DFT results

Task: estimate the r2SCAN+rVV10 result for RbKGeSeS₂ (space group C2/m).
Answer: Ge–S nearest-neighbor distance 2.15 Å, Ge–Se nearest-neighbor distance 2.30 Å, K–S nearest-neighbor distance 3.19 Å and Rb–S nearest-neighbor distance 3.36 Å